Simulation summary

crystal	symmetry	system	functional	remark	result
interstitial H in amorphous In-Ga-Zn oxide (In:Ga:Zn = 1:3:6)	-	charge +1, as a hydroxyl whose O is bonded to Ga at 1.86 Å, Zn at 1.91 Å, with the next O 1.65 Å from H	r²SCAN	a learned potential made the glass; this method's wavenumbers just missed their lab check	O-H stretching mode frequency (harmonic) 2921 cm-1; O–H bond length 1.005 Å; H Bader charge 0.63 e
diamond cubic silicon	Fd$\bar{3}$m	O$_{\mathrm{i}}$-In$_{\mathrm{Si}}$, charge 0, spin 1/2, about Cs symmetry, nucleus: O with 2 Si at 1.62 to 1.64 Å, part of the defect, 1.62 Å from the atom with the most spin	HSE	-	smallest-magnitude principal value of the ¹⁷O hyperfine tensor -29.4 MHz; principal component of A(¹⁷O) with the second-largest magnitude -30.0 MHz; oxygen-17 hyperfine interaction tensor eigenvalue farthest from zero -53.6 MHz; core-polarisation term of the isotropic ¹⁷O HFCC 6.13 MHz
antipolar orthorhombic (Pbca) HfO2 with Zr on 50% of the cation sites, with the dopants filling adjacent cation planes in turn, normal to the polar phase's c axis	-	Hf$_{16}$Zr$_{16}$O$_{64}$ supercell, zero stress	r2SCAN+rVV10	-	mean atomic charge of Zr from Bader analysis 2.69 e; mean atomic charge of Hf from Bader analysis 2.73 e; mean atomic charge of O from Bader analysis -1.36 e
amorphous InGaZnO4	-	O atom (bonded to 2 In and 1 Ga; 2.81 Å from the defect) at an O vacancy holding one H (charge +1; as H on metal; the missing O was bonded to 3 In and 1 Ga; nearest metals In at 1.9 Å, In at 2.1 Å, Ga at 2.4 Å, In at 2.4 Å and Ga at 3.3 Å)	HSE06 on r2SCAN geometries	such values missed their lab check; a learned potential made the glass; includes a lasting rearrangement of the glass	¹⁷O quadrupolar coupling constant C_Q 5.44 MHz
rutile SnO$_2$(110) pre-fluorinated to 4.7 terminal and 4.7 bridging F per nm², with 4.7 HF per nm² subsequently adsorbed	-	removal of one surface atom as H2O(g), A = 1.29 nm² per surface cell	r2SCAN+rVV10	not checked against measurements; a rebuilt layer, which a real surface needn't reach; an upper bound; sensitive to the slab's thickness	minimum removal energy over the sites sampled, any ligands coming from the surface 1.04 eV
gas-phase reaction Se(SiMe3)2 + NH3 → Se(SiMe3)(NH2) + SiHMe3	-	-	PBE0-D3(BJ)	not checked against measurements	ΔH$_{rxn}$ at 298 K 173.1 kJ mol⁻¹; reaction entropy change at 298 K, 1 bar 29 J/(mol K)
MeOH adsorbed on α-quartz SiO2(0001) with 9.7 geminal silanols per nm²	-	molecular adsorbate, areal density 0.70 nm⁻²	rev-vdW-DF2//r2SCAN+rVV10	the same calculation in r2SCAN+rVV10 missed its lab check	E$_{ads}$ (negative for stable adsorption) -0.61 eV
bare Cu(111)	-	reaction HfCpCl3 → Hf(C5H5)Cl2* + Cl* (HfCpCl3 = trichloro(cyclopentadienyl)hafnium) at a full inhibitor layer of aniline (bound by aniline → C6H6N* + ½ H2; 5.4 per nm²), less one molecule per cell,, 1.48 nm² cell, gas at 10 Pa	transition-state theory on r2SCAN+rVV10	not checked against measurements; the product can fall back, so it assumes a further step that takes 1 s; with estimated vibrations	log10(r$_{net}$ / s⁻¹) per site at 150 °C, competing reactions neglected -20.0; log10(r$_{net}$ / s⁻¹) per site at 250 °C, competing reactions neglected -16.5; log10(r$_{net}$ / s⁻¹) per site at 350 °C, competing reactions neglected -15.0
amorphous Si$_3$N$_4$ with 4.3×10¹⁴ cm⁻² NH$_2$ and 4.3×10¹⁴ cm⁻² NH	-	bis(tert-butylimido)bis(dimethylamido)molybdenum adsorbed on a full inhibitor layer of acetylacetone (enol) (bound by Hacac + NH2* → C5H7O2* + NH3; 3.4 per nm²), less one molecule per cell,, at a gas pressure of 10 Pa, in a 1.16 nm² simulation cell	transition-state theory on rev-vdW-DF2//r2SCAN+rVV10	not checked against measurements; crowded by its periodic images; one patch of a glass that a learned potential made; the slab has a lower form; with estimated vibrations	base-10 logarithm of the equilibrium fractional coverage of the intact adsorbate at 250 °C, without reactions -9.1
a free-standing (11-20) film of 6 cation layers cut from α (corundum, R-3c) Al2O3	-	indexed on a 4.8 × 4.8 × 13.0 Å cell, in-plane lattice relaxed, with areas as cut, bare	r2SCAN+rVV10	not checked against measurements	mean cation Bader charge Q$_B$ in cation layer 1 from the surface, averaged over the upper and lower faces 2.50 e; mean cation Bader charge Q$_B$ in cation layer 2 from the surface, averaged over the upper and lower faces 2.52 e; mean cation Bader charge Q$_B$ in cation layer 3 from the surface, averaged over the upper and lower faces 2.52 e
bare (0001)-oriented ruthenium surface	-	surface Ru atom (bonded to 9 Ru, and to As of the adsorbate; 0.1 Å above the adsorbate-free surface's top heavy atom) beside intact adsorbed AsH3, surface concentration Γ = 0.99 nm⁻²	RPBE ΔSCF on r2SCAN+rVV10 geometries	its lab check passed, but had no case like this; at best metastable, as a reacted form is lower	Fermi-referenced Ru 3d5/2 XPS binding energy calibrated to a single measured peak 279.73 eV; ΔE$_B$(Ru 3d5/2) relative to the substrate line -0.26 eV
zinc-blende GeSi	-	Sr$_{\mathrm{Ge}}$	r2SCAN with HSE06 band edges	not converged with the cell's size	ZPL (e⁻ capture at q = 0) 0.63 eV; reorganization energy for electron capture by the q = 0 defect 0.13 eV; avg. phonon energy (e⁻ capture at q = 0) 26 meV; lower-bound Huang-Rhys factor for capture of an electron by the defect with charge 0 4.9; configuration-coordinate crossing-point barrier for electron capture by the 0 charge state 0.51 eV; luminescence band width at room temperature for capture of an electron by the defect with charge 0 0.20 eV
2H-molybdenum disulphide	-	Sn$_{\mathrm{Mo}}$	r2SCAN+rVV10	this charge state isn't settled	Bader charge of the Sn atom in charge state 0 1.60 e
reaction Mo(N(CH3)2)4* + H* → Mo(N(CH3)2)3* + HN(CH3)2* on Mo(110) precovered with 4.6 H per nm²	-	lateral cell area: 1.75 nm²	optB88-vdW//rev-vdW-DF2	the same calculation in rev-vdW-DF2 missed its lab check on clean surfaces' barriers; the clean surface's cell may differ in width	coverage-induced shift of the transition-state energy from its clean-surface value, both relative to the gas phase 0.02 eV
Ga–Re pair (neutral atoms, isolated)	-	lowest state found, impact parameter b = 0, vs. E$_{cm}$	scalar-relativistic r2SCAN	not checked against measurements	classical turning point at 300 eV 0.883 Å; classical turning point at 1000 eV 0.661 Å; classical turning point at 3000 eV 0.4872 Å
baddeleyite-type hafnia	-	Ru$_{\mathrm{i}}$, overall spin moment 2 μB when the defect charge is +4, 1 μB when it is +3	DD-r2SCAN	an unsure charge correction; such values missed their lab check	energy released on relaxing charge state +4 from the equilibrium geometry of charge state +3 to its own 0.94 eV; electron–phonon coupling strength (Huang–Rhys factor) in charge state +4, from the geometry of charge state +3 23; effective phonon frequency ħΩ for charge state +4 in the +4/+3 configuration coordinate diagram 34 meV; energy released on relaxing charge state +3 from the equilibrium geometry of charge state +4 to its own 1.00 eV; electron–phonon coupling strength (Huang–Rhys factor) in charge state +3, from the geometry of charge state +4 24; effective phonon frequency ħΩ for charge state +3 in the +4/+3 configuration coordinate diagram 34 meV
hexagonal LuNiAl	P$\bar{6}$2m	cell and coordinates from the r²SCAN meta-GGA	HSE06 + Boltzmann transport with a constant mean free path	not checked against measurements	[ρ(B) − ρ(0)]/ρ(0) (orbital, B ⊥ J, mean of three axes, Bλ = 100 T nm) 2.3 %; [ρ(B) − ρ(0)]/ρ(0) (orbital, B ⊥ J, mean of three axes, Bλ = 1000 T nm) 52 %; longitudinal orbital MR (three-axis average, field × mean free path = 100 T nm) 1.2 %; longitudinal orbital MR (three-axis average, field × mean free path = 1000 T nm) 23 %
ZrO$_2$:Ti (Pca2₁, Ti on 6.25% of cation sites)	-	lattice-matched to the polar phase's (001) plane under -1% biaxial strain, own minimum-energy orientation, cation disorder from a single Zr$_{30}$Ti$_2$O$_{64}$ SQS	HSE06 on r2SCAN+rVV10 geometries	not checked against measurements	calculated band gap E$_g$ (counting any defect levels) 4.7 eV
the gas-phase ligand exchange RuF5 + SiH2Cl2 → RuClF4 + SiH2ClF	-	-	transition-state theory with Eckart tunneling on PBE0-D3(BJ)//ωB97X-D3(BJ)	not checked against measurements; overstated, as the saddle lies below the reactants	log10 of the high-pressure-limit rate constant (cm³ molecule⁻¹ s⁻¹) at 100 °C -9.6; log10 of the high-pressure-limit rate constant (cm³ molecule⁻¹ s⁻¹) at 200 °C -9.9; log10 of the high-pressure-limit rate constant (cm³ molecule⁻¹ s⁻¹) at 300 °C -10.6; log10 of the high-pressure-limit rate constant (cm³ molecule⁻¹ s⁻¹) at 400 °C -11.2
MnP-type nickel monosilicide	-	Zn$_{\mathrm{Ni}}$	GGA-PBEsol	not checked against measurements	formation energy relative to the unstrained crystal at -1.5% hydrostatic volume strain 90 meV; formation energy relative to the unstrained crystal at +1.5% hydrostatic volume strain -89 meV; formation energy relative to the unstrained crystal at -2% biaxial strain in the (001) plane 194 meV; formation energy relative to the unstrained crystal at +2% biaxial strain in the (001) plane -187 meV; formation energy change ΔE$_{form}$ (uniaxial stress ∥ [100], -1% strain) 6 meV; formation energy change ΔE$_{form}$ (uniaxial stress ∥ [100], +1% strain) -11 meV
Ge-doped antipolar orthorhombic Pbca Hf$_{0.5}$Zr$_{0.5}$O$_2$ with 18.8% of the cation sites occupied by Ge	-	cell and ions relaxed to zero stress, single Hf$_{13}$Zr$_{13}$Ge$_6$O$_{64}$ SQS cell	HSE06 on r2SCAN+rVV10 geometries	not checked against measurements; the polar phase is strongly distorted	highest occupied energy level vs. that of the polar Pca2_1 polymorph, aligned on the anions 0.26 eV; CBO with respect to the polar Pca21 phase, aligned at the anions -0.14 eV
the gas-phase reaction SnBr4 + H2O → SnBr3(OH) + HBr	-	-	PBE0-D3(BJ)	-	magnitude of the imaginary vibrational frequency at the first-order saddle point 475 cm-1; breaking O-H bond length in the transition state 1.310 Å; breaking Sn-Br bond length in the transition state 3.240 Å; forming Br-H bond length in the transition state 1.601 Å; forming Sn-O bond length in the transition state 2.024 Å
bond scission of adsorbed Al(CH$_3$)$_3$Br that gives Al(CH$_3$)$_2$Br* and CH$_3$* on the Al-terminated (110) surface of Al$_3$Ta	-	-	optB88-vdW//rev-vdW-DF2	this method puts whole depositions too far uphill	reaction energy E$_{rxn}$, non-interacting separate adsorbates -0.51 eV
gaseous Al(SiH3)3	-	name: tris(silyl)aluminium	ωB97M-V//ωB97X-D3(BJ)	-	Si(3p) character of the hole left by vertical ionisation 56 %; Al(3p) character of the hole left by vertical ionisation 21 %; H(1s) character of the hole left by vertical ionisation 13 %; Si(3s) character of the hole left by vertical ionisation 4 %; fraction of the orbital vacated by vertical ionization not spanned by the occupied free-atom shells 5 %; r$_{rms}$ (ionized orbital, vertical ionization) 2.3 Å